Calculated properties

Calculations on AlIrRuCr in F-43m, #216 with DFT-r2SCAN yield an average Bader charge of Cr of 1.04 e, an average Bader charge of Ru of -1.08 e, an average Bader charge of Ir of -2.08 e and an average Bader charge of Al of 2.13 e.